Crystal, Case, Theory, Remark, Initial-state Ga 1s binding-energy shift (relative to its element's mean in the defect-free film) [eV], Initial-state Ga 1s binding-energy shift (relative to the same atom without the defect) [eV]
amorphous indium gallium zinc oxide with an atomic ratio of In:Ga:Zn = 1:4:1, "Ga atom (bonded to 4 O; 3.26 Å from the defect) at interstitial H (charge -1; as H on metal; nearest metals In at 1.9 Å, In at 2.0 Å, Zn at 2.8 Å, In at 2.9 Å and Ga at 3.2 Å)", DFT (r2SCAN), "not checked against measurements; a learned potential made the glass; usually not the lowest form at this charge; without the cell's charged background, about 0.2 eV higher per unit of positive charge; with the core hole its sign may differ", -0.47, -0.17
amorphous indium gallium zinc oxide with an atomic ratio of In:Ga:Zn = 2:1:2, "Ga atom (bonded to 4 O; 3.68 Å from the defect) at an O vacancy (charge +2; the missing O was bonded to 3 In; nearest metals In at 2.5 Å, In at 2.5 Å, In at 2.5 Å, In at 3.3 Å and Zn at 3.4 Å)", DFT (r2SCAN), "not checked against measurements; a learned potential made the glass; includes a lasting rearrangement of the glass; without the cell's charged background, about 0.2 eV higher per unit of positive charge; with the core hole its sign may differ", 0.09, -0.04